DFT results

HSE gives F on O's site in amorphous In-Ga-Zn oxide (In:Ga:Zn = 1:3:6) (at an O site originally bonded to Ga at 1.79 Å, Zn at 1.90 Å, Zn at 2.00 Å) (remark: a learned potential made the glass; not checked against measurements; one site in one model; may include the glass's own relaxation; a lower form of another sort isn't counted) a Fermi level, counted upwards from the conduction band minimum, at which the ion takes two electrons and parts into a neutral O vacancy and a distant ion (charge +1) of 0.11 eV. HSE06 (relaxed in HSE06) gives one F atom replacing one O atom in amorphous In-Ga oxide (In:Ga atomic ratio 1:5) (O site, first coordination shell in the undefected structure: 3 Ga at 1.85, 1.85, 1.89 Å) (remark: a learned potential made the glass; not checked against measurements; one site in one model; includes a lasting rearrangement of the glass) a Fermi level, counted upwards from the conduction band minimum, at which the ion takes two electrons and parts into a neutral O vacancy and a distant ion (charge +1) of 0.21 eV. HSE gives one F atom replacing one O atom in amorphous In-Ga oxide (In:Ga atomic ratio 2:1) (at an O site with original In–O bond lengths of 2.08, 2.14, 2.15 and 2.40 Å) (remark: a learned potential made the glass; not checked against measurements; one site in one model) a Fermi level, counted upwards from the conduction band minimum, at which the ion takes two electrons and parts into a neutral O vacancy and a distant ion (charge +1) of 1.01 eV. HSE06 (relaxed in HSE06) predicts that Cl on O's site in amorphous In-Ga-Zn oxide (In:Ga:Zn = 1:4:1) (at an O site originally bonded to Ga at 1.82 Å, Zn at 1.96 Å, In at 2.08 Å) (remark: a learned potential made the glass; not checked against measurements; one site in one model) has a Fermi level, counted upwards from the conduction band minimum, at which the ion takes two electrons and parts into a neutral O vacancy and a distant ion (charge +1) of 0.17 eV. r²SCAN gives fluorine substituting for oxygen in amorphous indium gallium zinc oxide (In:Ga:Zn = 3:1:1) (averaged over sites) (remark: a learned potential made the glass; not checked against measurements; the sites that gave a value needn't be typical; some of the neutral vacancies are shallow in r2SCAN, and may ionise in a larger cell) a Fermi level, counted upwards from the conduction band minimum, at which the ion takes two electrons and parts into a neutral O vacancy and a distant ion (charge +1) of 1.01 eV. HSE predicts that one F atom replacing one O atom in amorphous In-Zn oxide (In:Zn atomic ratio 5:1) (original O-site coordination: 1 Zn + 2 In at 1.93, 2.10 and 2.14 Å, respectively) (remark: a learned potential made the glass; not checked against measurements; one site in one model) has a Fermi level, counted upwards from the conduction band minimum, at which the ion takes two electrons and parts into a neutral O vacancy and a distant ion (charge +1) of 1.51 eV. HISS predicts that one F atom replacing one O atom in amorphous Ga-Zn oxide (Ga:Zn atomic ratio 1:1) (O site, original bond lengths 1.89 Å (Ga) and 1.94, 1.97, 2.05 Å (Zn)) (remark: a learned potential made the glass; not checked against measurements; one site in one model; includes a lasting rearrangement of the glass) has a Fermi level, counted upwards from the conduction band minimum, at which the ion takes two electrons and parts into a neutral O vacancy and a distant ion (charge +1) of -0.60 eV. HISS predicts that chlorine substituting for oxygen in amorphous indium gallium zinc oxide (In:Ga:Zn = 5:1:6) (O site, d(Zn–O) = 1.90, 1.93 Å and d(In–O) = 2.09 Å in the defect-free cell) (remark: a learned potential made the glass; not checked against measurements; one site in one model; a lower form exists; includes a lasting rearrangement of the glass) has a Fermi level, counted upwards from the conduction band minimum, at which the ion takes two electrons and parts into a neutral O vacancy and a distant ion (charge +1) of 0.70 eV. HSE06 (relaxed in HSE06) predicts that Cl_O in a-InGaZnO4 (O site, original bond lengths 1.97 Å (Zn) and 2.06, 2.20, 2.21 Å (In)) (remark: a learned potential made the glass; not checked against measurements; one site in one model) has a Fermi level, counted upwards from the conduction band minimum, at which the ion takes two electrons and parts into a neutral O vacancy and a distant ion (charge +1) of -0.12 eV. HSE06 (relaxed in HSE06) predicts that one Cl atom replacing one O atom in amorphous In-Zn oxide (In:Zn atomic ratio 1:3) (O site, first shell in the undefected cell: 2 Zn at 1.92, 2.15 Å + 2 In at 2.17, 2.43 Å) (remark: a learned potential made the glass; not checked against measurements; one site in one model; includes a lasting rearrangement of the glass) has a Fermi level, counted upwards from the conduction band minimum, at which the ion takes two electrons and parts into a neutral O vacancy and a distant ion (charge +1) of 0.83 eV. r²SCAN predicts that Cl on O's site in amorphous In-Ga-Zn oxide (In:Ga:Zn = 2:1:1) (at an O site originally bonded to Ga at 1.86 Å, Ga at 1.88 Å, Zn at 2.10 Å, In at 2.14 Å) (remark: a learned potential made the glass; not checked against measurements; one site in one model) has a Fermi level, counted upwards from the conduction band minimum, at which the ion takes two electrons and parts into a neutral O vacancy and a distant ion (charge +1) of 0.24 eV. DD-PBE0 predicts that chlorine substituting for oxygen in amorphous indium gallium zinc oxide (In:Ga:Zn = 4:2:3) (O site, first coordination shell in the undefected structure: 3 In at 2.05, 2.10, 2.11 Å) (remark: a learned potential made the glass; not checked against measurements; one site in one model; includes a lasting rearrangement of the glass) has a Fermi level, counted upwards from the conduction band minimum, at which the ion takes two electrons and parts into a neutral O vacancy and a distant ion (charge +1) of 0.27 eV. DD-PBE0 gives chlorine substituting for oxygen in amorphous indium gallium zinc oxide (In:Ga:Zn = 1:3:2) (O site, d(Ga–O) = 1.82, 1.88 Å and d(Zn–O) = 1.94 Å in the defect-free cell) (remark: a learned potential made the glass; not checked against measurements; one site in one model) a Fermi level, counted upwards from the conduction band minimum, at which the ion takes two electrons and parts into a neutral O vacancy and a distant ion (charge +1) of -0.37 eV. r²SCAN predicts that chlorine substituting for oxygen in amorphous indium gallium zinc oxide (In:Ga:Zn = 1:1:2) (local environment of the original O: Zn–O 1.94 and 2.00 Å, In–O 2.12 Å, Ga–O 2.14 Å) (remark: a learned potential made the glass; not checked against measurements; one site in one model; includes a lasting rearrangement of the glass) has a Fermi level, counted upwards from the conduction band minimum, at which the ion takes two electrons and parts into a neutral O vacancy and a distant ion (charge +1) of 0.53 eV. HSE gives Cl on O's site in amorphous Ga-Zn oxide (Ga:Zn = 1:2) (at an O site originally bonded to Ga at 1.86 Å, Ga at 1.88 Å, Zn at 1.96 Å) (remark: a learned potential made the glass; not checked against measurements; one site in one model; includes a lasting rearrangement of the glass) a Fermi level, counted upwards from the conduction band minimum, at which the ion takes two electrons and parts into a neutral O vacancy and a distant ion (charge +1) of 0.01 eV. DD-PBE0 gives one Cl atom replacing one O atom in amorphous In-Zn oxide (In:Zn atomic ratio 1:2) (original O-site coordination: 1 Zn + 2 In at 1.88, 2.03 and 2.05 Å, respectively) (remark: a learned potential made the glass; not checked against measurements; one site in one model; includes a lasting rearrangement of the glass) a Fermi level, counted upwards from the conduction band minimum, at which the ion takes two electrons and parts into a neutral O vacancy and a distant ion (charge +1) of 0.06 eV. HSE predicts that one F atom replacing one O atom in amorphous Ga-Zn oxide (Ga:Zn atomic ratio 1:5) (O site, original bond lengths 1.82 Å (Ga) and 1.94, 2.07, 2.11 Å (Zn)) (remark: a learned potential made the glass; not checked against measurements; one site in one model) has a Fermi level, counted upwards from the conduction band minimum, at which the ion takes two electrons and parts into a neutral O vacancy and a distant ion (charge +1) of 0.31 eV. DD-PBE0 gives F on O's site in amorphous In-Zn oxide (In:Zn = 1:5) (mean over sites) (remark: a learned potential made the glass; not checked against measurements; the sites that gave a value needn't be typical; some of the neutral vacancies are shallow in r2SCAN, and may ionise in a larger cell) a Fermi level, counted upwards from the conduction band minimum, at which the ion takes two electrons and parts into a neutral O vacancy and a distant ion (charge +1) of 0.52 eV. HSE predicts that one Cl atom replacing one O atom in amorphous In-Ga oxide (In:Ga atomic ratio 1:1) (O site, original bond lengths 2.02 Å (Ga) and 2.09, 2.17, 2.33 Å (In)) (remark: a learned potential made the glass; not checked against measurements; one site in one model) has a Fermi level, counted upwards from the conduction band minimum, at which the ion takes two electrons and parts into a neutral O vacancy and a distant ion (charge +1) of 0.08 eV. DD-PBE0 gives fluorine substituting for oxygen in amorphous indium gallium zinc oxide (In:Ga:Zn = 3:1:2) (O site, first coordination shell in the undefected structure: 3 In at 2.07, 2.13, 2.15 Å) (remark: a learned potential made the glass; not checked against measurements; one site in one model; includes a lasting rearrangement of the glass) a Fermi level, counted upwards from the conduction band minimum, at which the ion takes two electrons and parts into a neutral O vacancy and a distant ion (charge +1) of 0.63 eV.